Computed values

one-shot HSE06 on r2SCAN+rVV10 orbitals and geometries run on unsupported 6-cation-layer (100) slab cleaved from ferroelectric o-HfO2 (Pca21), polar axis [001], bare (1×2) slab, 2 Sm on Hf sites and 1 oxygen vacancy per 51 Å², dopants in the 2nd cation layer (remark: the same calculation in r2SCAN+rVV10 missed its lab check; the doped film is only metastable with the dopants in the middle; includes a rearrangement of a face with the dopants in the middle) finished: segregation energy from the film center, negative if favorable = -0.132 eV per Sm